With r2SCAN+rVV10 with independent particles and G0W0's gap, at long wavelengths, we obtain for TlBC4N4 (No. 88) (gap: G0W0, wavelength: 589, thickness: 500) a n(0) (IPA) of 1.65 and a long-wavelength birefringence in the independent-particle approximation of 0.020.